RPBE predicts that regular network Zn-O bond near the interface of a-InGaZn4O7 with an a-HfO2 overlayer (1.9 Å into the amorphous InGaZn4O7 from interface 2, total charge 0, reaction: among the atoms of Zn-O + HF, a step that breaks Zn-O, Zn-F, O-Hf, Hf-O and O-H and forms Zn-F, O-Hf, O-H and Hf-O) (remark: one path at one site in one model; may include a change elsewhere in the stack; an end point may not be fully relaxed; not checked against measurements) has an energy of the initial state relative to the neutral site alone and HF in the gas of -0.27 eV and an energy of the final state relative to the neutral site alone and HF in the gas of 0.11 eV.

r2SCAN+rVV10 predicts that an O vacancy near the interface of monoclinic HfO2(001) on amorphous SiO2 (2.2 Å into the amorphous SiO2 from interface 1, total charge 0, reaction: among the atoms of Si-Si + HF, a step that breaks Hf-F, O-Si, Si-F, Si-O and Si-H and forms Si-H and Si-F) (remark: one path at one site in one model; not checked against measurements) has an energy of the initial state relative to the neutral site alone and HF in the gas of -3.83 eV and an energy of the final state relative to the neutral site alone and HF in the gas of -2.00 eV.

r2SCAN+rVV10 gives regular network In-O bond near the interface of a-InGaZnO4 with an a-SiO2 overlayer (1.8 Å into the amorphous InGaZnO4 from interface 1, total charge 0, reaction: among the atoms of In-O + HF, a step that breaks In-O, In-O, Zn-O, Zn-F, Zn-O and O-H and forms In-O, In-F, Zn-O, Zn-O and O-H) (remark: one path at one site in one model; may include a change elsewhere in the stack; not checked against measurements) an energy of the initial state relative to the neutral site alone and HF in the gas of -0.51 eV and an energy of the final state relative to the neutral site alone and HF in the gas of -0.55 eV.

RPBE gives regular network Zn-O bond near the interface of a-InGaZn4O7 with an a-Al2O3 overlayer (0.2 Å into the amorphous Al2O3 from interface 1, total charge 0, reaction: among the atoms of Zn-O + HF, a step that breaks Zn-O, O-H, O-Al, Al-O, Al-O, Al-O, Al-O and F-H and forms Ga-O, O-Al, O-Al, O-Al, Al-O, Al-F, Al-O, Al-O, Al-O, Al-F, Al-O and O-H) (remark: one path at one site in one model; an end point may not be fully relaxed; the path dips below its start; not checked against measurements) an energy of the initial state relative to the neutral site alone and HF in the gas of 1.17 eV.

r2SCAN+rVV10 predicts that non-defect Si–Si bond near the interface of Si(001) covered by SiO2 (0.2 Å into the amorphous SiO2 from interface 2, total charge 0, reaction: Si-Si + HF → Si-F + H-Si) (remark: one path at one site in one model; not checked against measurements) has an energy of the initial state relative to the neutral site alone and HF in the gas of 0.82 eV, an energy of the transition state relative to the neutral site alone and HF in the gas of 1.67 eV and an energy of the final state relative to the neutral site alone and HF in the gas of -0.44 eV.

HISS predicts that a regular Al-O bond near the interface of amorphous Al2O3 on amorphous In3GaZn2O8 (2.8 Å into the amorphous Al2O3 from interface 2, total charge 0, reaction: among the atoms of Al-O + HF, a step that breaks O-Al, Al-O, Al-O and O-H and forms Al-O, Al-O and O-H) (remark: one path at one site in one model; not checked against measurements) has an energy of the initial state relative to the neutral site alone and HF in the gas of 0.07 eV and an energy of the final state relative to the neutral site alone and HF in the gas of -0.54 eV.

RPBE predicts that an O vacancy near the interface of HfO2/SiO2 on Si0.75Ge0.25(001) strained to Si (0.3 Å into the Si0.75Ge0.25 from interface 1, the upper (001) face of Si0.75Ge0.25 against SiO2, total charge 0, reaction: Si-Si + HF → Si-F + H-Si) (remark: one path at one site in one model; not checked against measurements) has an energy of the initial state relative to the neutral site alone and HF in the gas of 0.82 eV, an energy of the transition state relative to the neutral site alone and HF in the gas of 1.88 eV and an energy of the final state relative to the neutral site alone and HF in the gas of 0.30 eV.

HSE06 gives regular network Zn-O bond near the interface of a-InGaZnO4 with an a-HfO2 overlayer (0.4 Å into the amorphous HfO2 from interface 1, total charge 0, reaction: among the atoms of Zn-O + HF, a step that breaks Ga-O, Ga-O, Zn-O, Zn-O, O-H, Hf-O and Hf-O and forms Zn-O, O-H and Hf-O) (remark: one path at one site in one model; not checked against measurements) an energy of the initial state relative to the neutral site alone and HF in the gas of -1.10 eV and an energy of the final state relative to the neutral site alone and HF in the gas of -1.35 eV.